We ran PBE on SnSi3CGe3 (space group Cm) (-1.5% equibiaxial strain in (001)) and found that its a-axis length is 7.631 angstrom, its lattice parameter b is 7.565 angstrom, its cell parameter along the c axis is 6.568 angstrom, its ρ is 4.595 g/cm3, its avg. NN distance rNN is 2.149 angstrom and its d_min(Ge–first shell) is 2.378 angstrom. When NiSi2 (space group Fm-3m) (uniaxially strained by -2.25% along [110], zero transverse strain) is calculated with MACE-MPA-0 (machine-learned potential), the lowest zone-center optical phonon frequency (negative if imaginary) is 272.1 cm-1. When cubic antiperovskite Na3OCl (+2% equibiaxial strain in (111)) is calculated with LDA, the orientationally averaged effective hole mass (harmonic average) is 1.577 m0, the strain energy is 3.062 meV/atom and the average in-plane stress (σxx + σyy)/2 (tensile > 0) is 1.422 GPa. We ran PBEsol on TaNb4C5 (space group C2/m) (+3% uniaxial strain along [010], other dimensions held) and found that its electronic DOS in a window of about ±0.2 eV centered on the Fermi energy is 0.356 states/eV per atom, its strain energy is 16.84 meV/atom and its axial stress under uniaxial loading (tensile positive) is 16.14 GPa.